{"compound": "amorphous SiO2 with 4.1 OH per nm²", "system": "loss peak (mostly the O-H stretch of OH bonded to Si) in the infrared difference spectrum (after less before, reacting groups only, field normal to the surface, 20 cm-1 line width) of the step O-H* + SiMe3(NEt2) → O-SiMe2(NEt2)* + CH4, 1.5 nm² cell", "method": "r2SCAN+rVV10", "remark": "such values missed their lab check in r2SCAN+rVV10; one small patch, and a learned potential made the glass; the product may have lower forms", "harmonic normal-mode frequency [cm-1]": 3861}